Formula  Symmetry  Functional  Remark  ΔH$_{mix}$ relative to Na$_6$AuCuO$_4$ (Cmmm) and Na$_6$AuAgO$_4$ (Cmmm) [meV atom⁻¹]
Na12Au2CuAgO8  Amm2  WC  doubtful: it includes the strain energy of another functional's geometry  1.100